compound  case  functional  remark  result
CHCC* on Rh(100)  -  optB88-vdW//rev-vdW-DF2  the same calculation in rev-vdW-DF2 missed its lab check  E_f (vs. CH4(g), H2(g)) 3.95 eV
Ru/Si-terminated CsCl-type RuSi(110) precovered with 14.4 Si per nm², with Ru(PF3)2 adsorbed  slab cell with a surface area of 0.97 nm²  r2SCAN+rVV10//rev-vdW-DF2  the same calculation in rev-vdW-DF2 missed its lab check on clean surfaces; the surface itself rearranges; the layer rearranges into a higher form than its reference, and a lower one may exist  formation energy (reference phases: Ru(s), HF(g), PH3(g), H2(g)) -6.19 eV; coverage-induced change in adsorption energy from the clean surface (positive if weaker) -1.01 eV
CH2 on Ir(111) with 1.9 hfac nm⁻² preadsorbed  1.61 nm² cell, hfac: hexafluoroacetylacetonate  rev-vdW-DF2  this method missed its lab check on clean surfaces  E_f (vs. CH4(g), H2(g)) 0.65 eV
CHCHCH adsorbed on θ-CuAl2(101) (Al/Cu-terminated)  -  rev-vdW-DF2  this method missed its lab check; the surface itself rearranges  E_f (vs. CH4(g), H2(g)) 3.67 eV
TaBr adsorbate on Al-terminated Al3Ta(110) bearing 17.9 Ta atoms nm⁻²  slab cell with a surface area of 1.4 nm²  RPBE//rev-vdW-DF2  the same calculation in rev-vdW-DF2 missed its lab check on clean surfaces  ΔE_f (vs. Ta(s), HBr(g), H2(g)) -2.10 eV; coverage-induced change in adsorption energy from the clean surface (positive if weaker) -1.85 eV
C2H5 adsorbed on the (100) facet of NiAl with Al as the terminating layer  -  r2SCAN+rVV10//rev-vdW-DF2  the same calculation in rev-vdW-DF2 missed its lab check  E_f (vs. CH4(g), H2(g)) 0.50 eV
SiH2I(ads) on NbSi2(10-12) with Si termination and a precoverage of 13.7 Si/nm²  slab cell with a surface area of 1.53 nm²  r2SCAN+rVV10//rev-vdW-DF2  the same calculation in rev-vdW-DF2 missed its lab check on clean surfaces; the layer has a lower arrangement that the search missed  ΔE_form with SiH4, HI and H2 gases as the energy reference -1.69 eV
interstitial O near the interface of HfO2/SiO2 on Si(110)  0.4 Å into the Si from interface 1, the upper (110) face of Si against SiO2, bonded to 2 Si at charge 0, bonded to 2 Si at charge -2, Fermi level at the VBM of Si, against O2 molecules  HSE06 hybrid DFT  one site in one model; its depth differs with its charge; not checked against measurements  E_form(q = -2) 0.15 eV
Ir(CH2CHCH2) adsorbed on an IrSi(011) slab (axes b < a < c), Si-terminated and precovered with 15.3 Si per nm²  slab cell with a surface area of 1.57 nm²  optB88-vdW//rev-vdW-DF2  the same calculation in rev-vdW-DF2 missed its lab check on clean surfaces; the surface itself rearranges; an adsorbed state may be short-lived; the layer is metastable  ΔE_f (vs. Ir(s), CH4(g), H2(g)) 0.42 eV; coverage-induced change in adsorption energy from the clean surface (positive if weaker) -1.93 eV
interstitial H atom near the interface of Al0.5Ga0.5N strained in-plane to GaN(0001)  5.3 Å into the GaN from interface 1, the Ga face, (0001), of GaN against Al0.5Ga0.5N, bonded to 1 N at charge +1, bonded to 3 Ga at charge -1, Fermi level at the VBM of GaN, against H2 molecules  HISS  one site in one model; its depth differs with its charge; not checked against measurements  E_form(q = +1) -1.21 eV
an O vacancy holding one H in amorphous In-Al oxide (In:Al = 2:1)  mean over sites, Fermi level at the conduction band minimum, against ½O2 and ½H2  r2SCAN meta-GGA  a learned potential made the glass; not checked against measurements; some of its traps are shallow in r2SCAN, and may ionise in a larger cell; at some sites another trap is over 1 eV lower  E_form, charge state -1 4.90 eV
NH2 adsorbed on Mo(321) precovered with 14.4 NH per nm²  1.11 nm² cell  RPBE//rev-vdW-DF2  the same calculation in rev-vdW-DF2 missed its lab check on clean surfaces; the search may have missed a lower arrangement of the layer  E_f (vs. NH3(g), H2(g)) -0.72 eV; coverage-induced change in adsorption energy from the clean surface (positive if weaker) 0.59 eV
atomic H adsorbed on Al-terminated γ-TiAl(110) precovered with 15.3 Al per nm²  slab cell with a surface area of 1.37 nm²  optB88-vdW//rev-vdW-DF2  the same calculation in rev-vdW-DF2 missed its lab check on clean surfaces  formation energy relative to H2(g) -0.39 eV; coverage-induced change in adsorption energy from the clean surface (positive if weaker) 0.16 eV
Ru(C2H4)Cl3 on Al/Ru-terminated RuAl(110)  -  RPBE//rev-vdW-DF2  the same calculation in rev-vdW-DF2 missed its lab check  formation energy (reference phases: Ru(s), CH4(g), HCl(g), H2(g)) 0.64 eV
CH3O adsorbed on Ru(10-15) precovered with 1.2 dmbd per nm²  1.69 nm² cell, dmbd: 2,3-dimethylbutadiene  optB88-vdW//rev-vdW-DF2  the same calculation in rev-vdW-DF2 missed its lab check on clean surfaces  ΔE_form with CH4, H2O and H2 gases as the energy reference -0.16 eV
SiIOC(CH3)(CHC(CH3)(O)) adsorbed on Sc/Si-terminated ScSi(010) (axes c < a < b)  -  optB88-vdW//rev-vdW-DF2  the same calculation in rev-vdW-DF2 missed its lab check; some starts fell apart, so it may be short-lived  ΔE_f (references: CH4(g), H2O(g), SiH4(g), HI(g), H2(g)) 0.24 eV
Zn on Al's site near the interface of amorphous Al2O3 on amorphous In3GaZn2O8  1.3 Å into the amorphous Al2O3 from interface 1, at a site bonded to 4 O, Fermi level at the VBM of amorphous In3GaZn2O8, against hcp Zn and fcc Al  HISS  one site in one model; includes a wider rearrangement of the stack; a hybrid's energy for a metal is a doubtful reference; not checked against measurements  E_form(q = +1) 4.39 eV
N on O's site in amorphous InGaZnO4  at an O site originally bonded to Ga at 1.92 Å, Zn at 2.00 Å, Ga at 2.11 Å, In at 2.25 Å, Fermi level at the conduction band minimum, against ½N2 and ½O2  HISS  a learned potential made the glass; not checked against measurements, and a related check on crystals missed; one site in one model; includes a lasting rearrangement of the glass  E_form, charge state -1 3.10 eV
In on Al's site near the interface of amorphous Al2O3 on amorphous InGaZnO4  1.4 Å into the amorphous Al2O3 from interface 2, at a site bonded to 4 O, Fermi level at the VBM of amorphous InGaZnO4, against tetragonal In and fcc Al  r2SCAN meta-GGA  one site in one model; not checked against measurements  E_form(q = 0) 4.26 eV
F interstitial in amorphous Ga-Zn-O (Ga:Zn = 1:1)  site where it relaxes to a fluoride ion in the -1 charge state, d(F–Zn) = 2.07, 2.11, 2.27 Å, E_F = E_C, μ_F = ½E(F2)  r2SCAN meta-GGA  a learned potential made the glass; not checked against measurements; one site in one model  E_form, charge state -1 -3.50 eV
Cl interstitial in amorphous Ga-Zn-O (Ga:Zn = 5:1)  site where it relaxes to chloride at q = -1, with a Cl–Zn bond of 2.35 Å and a Cl–Ga bond of 2.52 Å, Fermi level at the CBM, referenced to ½Cl2  HSE06 hybrid DFT  a learned potential made the glass; not checked against measurements; one site in one model; includes a lasting rearrangement of the glass  E_form, charge state -1 -0.94 eV
cyclo[CH2CH2CH2CH2CH] on the Al-terminated D0₂₃-ZrAl3 (110) facet  -  optB88-vdW//rev-vdW-DF2  the same calculation in rev-vdW-DF2 missed its lab check  E_f (vs. CH4(g), H2(g)) 3.46 eV
atomic H adsorbed on Si-terminated CoSi2(111) precovered with 2.7 (Cp) per nm²  slab cell with a surface area of 1.49 nm²  r2SCAN+rVV10//rev-vdW-DF2  the same calculation in rev-vdW-DF2 missed its lab check on clean surfaces; the search may have missed a lower arrangement of the layer  formation energy relative to H2(g) -0.52 eV
oxygen vacancy near the interface between Al2O3 and In-terminated InAs(001)  0.2 Å into the InAs from interface 2, the lower cation-terminated (001) face of InAs against Al2O3, at a site bonded to 1 Al + 2 In, Fermi level at the VBM of InAs, against O2 molecules  r2SCAN meta-GGA  one site in one model; not checked against measurements  E_form(q = 0) 3.18 eV
interstitial H in the Si2N2O/Si(001) interface region  d = 1.0 Å into Si, interface 1, q = +1: bonded to 1 Si, q = -1: bonded to 1 Si, E_F at VBM of Si, referenced to H2 molecules  r2SCAN meta-GGA  one site in one model; its depth differs with its charge; not checked against measurements  E_form(q = -1) 1.81 eV
Ge vacancy near the GeO2/Ge(001) interface  4-fold Ge-coordinated site in Ge, 5.1 Å away from interface 1, E_F = E_V(Ge), μ from elemental Ge  r2SCAN meta-GGA  one site in one model; not converged with the cell's size; not checked against measurements  E_form(q = 0) 2.62 eV; E_form(q = -1) 2.57 eV; E_form(q = -2) 2.64 eV; E_form(q = -3) 3.23 eV
N on O's site in amorphous In-Ga oxide (In:Ga = 1:5)  at an O site originally bonded to Ga at 1.84 Å, Ga at 1.85 Å, Ga at 2.14 Å, Fermi level at the conduction band minimum, against ½N2 and ½O2  HSE06 hybrid DFT  a learned potential made the glass; not checked against measurements, and a related check on crystals missed; a single hole may be bound too weakly; one site in one model  E_form, charge state 0 4.38 eV
near-interface Hf_Ga in an a-HfO2/a-InGaZnO4 stack  2.2 Å into the amorphous InGaZnO4 from interface 1, at a site bonded to 5 O, Fermi level at the VBM of amorphous InGaZnO4, against hcp Hf and α-Ga  HSE06 hybrid DFT  one site in one model; a hybrid's energy for a metal is a doubtful reference; not checked against measurements  E_form(q = +1) -7.13 eV
CH3CH(CH3)O on the Si/Ti-terminated C54 TiSi2(131) surface (a < b < c setting)  -  rev-vdW-DF2  this method missed its lab check  ΔE_form with CH4, H2O and H2 gases as the energy reference 0.16 eV
an Al vacancy near the interface of Al2O3 on Al0.25Ga0.75N(0001)  4.1 Å into the Al0.25Ga0.75N from interface 2, the N face, (000-1), of Al0.25Ga0.75N against Al2O3, at a site bonded to 4 N, Fermi level at the VBM of Al0.25Ga0.75N, against fcc Al  HISS  one site in one model; a hybrid's energy for a metal is a doubtful reference; not checked against measurements  E_form(q = 0) 9.89 eV; E_form(q = -1) 11.80 eV; E_form(q = -2) 14.26 eV; E_form(q = -3) 17.15 eV
atomic P adsorbed on Mo/Si-terminated tetragonal MoSi2(110)  -  RPBE//rev-vdW-DF2  the same calculation in rev-vdW-DF2 missed its lab check  E_f (vs. PH3(g), H2(g)) -1.38 eV
atomic H adsorbed on Ni/Si-terminated NiSi(111) precovered with 5.2 I per nm²  1.16 nm² cell  rev-vdW-DF2  this method missed its lab check on clean surfaces  formation energy relative to H2(g) -0.11 eV; coverage-induced change in adsorption energy from the clean surface (positive if weaker) 0.49 eV